Computed values

compound & system & method & minimum C-Mo distance between adsorbate C and surface Mo [Å] & minimum O-Mo distance between adsorbate O and surface Mo [Å] & largest change in C-C bond length on adsorption [Å] & largest change in C–O bond distance upon adsorption [Å] & largest change in C–H bond distance upon adsorption [Å] \\
\hline
phenol adsorbed on bare Mo(110) & molecular adsorption, coverage 0.89 nm⁻² & r2SCAN+rVV10 & 2.20 & 2.40 & 0.074 & 0.039 & 0.021 \\